Computed values

| crystal | symmetry | case | method | remark | result |
|---|---|---|---|---|---|
| 3C-SiC | F-43m | interstitial arsenic diffusion, singly positive, unpaired electrons: 2 | hybrid DFT (HSE06) | If the spin changes on the way, to 0 unpaired electrons, the barrier in r2SCAN could be as low as 3.18 eV; If the spin changes on the way, to 0 unpaired electrons, the barrier in HSE06 could be as low as 3.10 eV | Em (3D) 3.33 eV |
| ordered ZnSe0.2S0.8 | I-4m2 | Al_Zn, site 4e at 0 0 0.4 | hybrid DFT (HSE06) | - | trap level Et − Ev (+1/0) 3.01 eV; trap depth Ec − Et (+1/0) 0.03 eV |